{"formula": "SnCdO2", "sg": "Pm", "case": "neutral vacancy on the O sublattice (V_O) (site 6 of 6), 24 atoms/cell", "xc": "r2SCAN0", "calculated widest gap near the Fermi level [eV]": 1.596, "calculated gap between filled and empty levels [eV]": 1.596}
{"formula": "CsHF", "sg": "C2/m", "xc": "SCAN+rVV10", "calculated widest gap near the Fermi level [eV]": 6.110, "calculated gap between filled and empty levels [eV]": 6.110}
{"formula": "K3OBr", "sg": "Pm-3m", "case": "S substituting for O, 25% S", "xc": "PBE0", "calculated widest gap near the Fermi level [eV]": 2.945, "calculated gap between filled and empty levels [eV]": 2.945}
{"formula": "AlFeO4", "sg": "I41md", "xc": "r2SCANh", "remark": "not the ground state", "calculated widest gap near the Fermi level [eV]": 0.641, "calculated gap between filled and empty levels [eV]": 0.641, "largest spin moment on one atom [μB]": 2.398}
{"formula": "ZrAu3NaTe4", "sg": "P-43m", "xc": "HSE06+SOC", "calculated widest gap near the Fermi level [eV]": 1.415, "calculated gap between filled and empty levels [eV]": 1.415}
{"formula": "Ca7Mg2SN5", "sg": "P1", "case": "close pair", "xc": "r2SCAN", "calculated widest gap near the Fermi level [eV]": 1.081, "calculated gap between filled and empty levels [eV]": 0.355}
{"formula": "GeS2O8", "sg": "C2/m", "case": "neutral Li at an interstitial site (Li_i), 33 atoms/cell", "xc": "DD-RSH-CAM", "remark": "doubtful", "calculated widest gap near the Fermi level [eV]": 3.708}
{"formula": "MgCdZn6Se8", "sg": "P-4m2", "xc": "B3PW91", "calculated widest gap near the Fermi level [eV]": 2.614, "calculated gap between filled and empty levels [eV]": 2.614}
{"formula": "Sc5NCl8", "sg": "C2/m", "case": "neutral vacancy on the Sc sublattice (V_Sc) (12-fold site), 28 atoms/cell", "xc": "HSE06", "remark": "doubtful: a hybrid seldom loses a moment, so this one has probably kept a false state from its start", "calculated widest gap near the Fermi level [eV]": 3.354, "calculated gap between filled and empty levels [eV]": 0.000, "net spin moment of the cell [μB]": 0.000, "largest spin moment on one atom [μB]": 0.000}
{"formula": "In2Ga3P5", "sg": "I-4m2", "case": "neutral P vacancy (next to 4 Ga), 30-atom cell", "xc": "HSE06", "calculated widest gap near the Fermi level [eV]": 1.008, "calculated gap between filled and empty levels [eV]": 0.000, "experiment": "Ga0.6In0.4P (alloy, F-43m): band gap = 1.85 eV (approximate, 30-35 nm film made by In ion implantation into GaP(111) and annealing)"}
{"formula": "CdNaSb", "sg": "P4/nmm", "xc": "HSE06", "calculated widest gap near the Fermi level [eV]": 0.783, "calculated gap between filled and empty levels [eV]": 0.783}
{"formula": "ordered Cd0.8Zn0.2Te", "sg": "I-4", "case": "neutral Zn-on-Cd antisite defect (Zn_Cd), 30 atoms/cell", "xc": "HSE06", "calculated widest gap near the Fermi level [eV]": 1.722, "calculated gap between filled and empty levels [eV]": 1.722, "experiment": "Cd0.8Zn0.2Te (alloy, F-43m): optical gap = 1.57 eV (300 K, transmission cut-on energy, optical transmission)"}